Calculated properties

compound	symmetry	case	theory	remark	RPA adsorption energy of CO [eV]
Zr₂Ti₂N₃	C2/m, no. 12	(311̄)-oriented surface	RPA, on RPBE's structures	-	-1.54
LiIr₃	Imm2, no. 44	(010)-oriented surface	RPA, on RPBE's structures	-	-2.24
B2 ruthenium monosilicide	-	(110)-oriented surface	RPA, on RPBE's structures	-	-1.19
CrB-type niobium monoboride	Cmcm, no. 63	(010)-oriented surface	RPA, on RPBE's structures	-	-3.11
RuBe₄Zn	F4̄3m, no. 216	(111)-oriented surface, sites: 1	RPA, on RPBE's structures	-	-1.64
Zr2V3Si4	P21/c	(100) surface	RPA, on RPBE's structures	-	-1.40
Ti₂Zn₂Al	Cmmm, no. 65	(111)-oriented surface	RPA, on RPBE's structures	-	-1.62
HfTiCN	R3m, no. 160	(101̄4)-oriented surface	RPA, on RPBE's structures	-	-0.47
Li₂CuGa₂	R3̄m, no. 166	(011̄2)-oriented surface	RPA, on RPBE's structures	relaxed again to a volume 8% larger than its try's	-0.23
MnP-type IrSi	Pnma	(010) surface, sites: 2	RPA, on RPBE's structures	-	-1.55
Hf₃Ni₂Rh₃B	P6̄2m, no. 189	(101̄0)-oriented surface	RPA, on RPBE's structures	-	-1.21
La₂Pt₄Al₃	Cmce, no. 64	(010)-oriented surface	RPA, on RPBE's structures	-	-1.32
V₂GeC MAX phase	-	(0001)-oriented surface	RPA, on RPBE's structures	-	-1.89
Ir4ZnGa3	P4/mmm	(001) surface	RPA, on RPBE's structures	-	-0.88
lithium tetrabromopalladate(II)	Cmce, no. 64	(111)-oriented surface, sites: 1	the study of adsorption in the RPA (on RPBE's orbitals and r²SCAN+rVV10's structures)	-	-0.25
B1 zirconium nitride	-	(100)-oriented surface	RPA, on RPBE's structures	-	-0.58
Hf3Cu4Si4	Immm	(001) surface	RPA, on RPBE's structures	-	-2.34
β-ditantalum hydride	-	(001)-oriented surface	RPA, on RPBE's structures	-	-2.87
ScZr₂N₂	Immm, no. 71	(011)-oriented surface	RPA, on RPBE's structures	-	-2.52
TmIr	Pm3̄m, no. 221	(110)-oriented surface	RPA, on RPBE's structures	-	-1.67
ScHf₂B₆	P6/mmm, no. 191	(112̄1)-oriented surface, sites: 2	RPA, on RPBE's structures	-	-1.03
TaPd₆Cu₅	Pmmm, no. 47	(001)-oriented surface, sites: 2	RPA, on RPBE's structures	-	-0.74
Er₂NiCu	Amm2, no. 38	(001)-oriented surface	RPA, on RPBE's structures	-	-1.77
CuAu-I-type MnPd	-	(101)-oriented surface, sites: 2	RPA, on RPBE's structures	-	-0.16